r2SCAN predicts that Hg6TeSSe4 in Cm, No. 8 has a volume per atom of 30.0 A^3/atom. r2SCAN predicts that SnCr4S8 in F-43m, No. 216 has a volume per atom of 20.0 A^3/atom. r2SCAN predicts that Sn4Fe4Ru3OsZr4 in P-43m, No. 215 has a volume per atom of 15.9 A^3/atom. r2SCAN predicts that AlIn2As3 in P63mc, No. 186 has a volume per atom of 26.5 A^3/atom. PET-OMat-S (machine-learned potential) gives RuNb8 in I4/mmm, No. 139 a volume per atom of 17.8 A^3/atom. r2SCAN predicts that La3YBiSb3 in Amm2 has a volume per atom of 34.3 A^3/atom. r2SCAN predicts that Ir3Ru2NiBa3As6 in F222, No. 22 has a volume per atom of 21.3 A^3/atom. PBEsol predicts that Hf2Mg3 in R-3m, No. 166 has a volume per atom of 22.2 A^3/atom.